Computed values

Formula; Symmetry; Method; Calculated bandgap [eV]
Sc2Hf3Zr3N8; Fmmm; hybrid DFT (HSE06); 0.00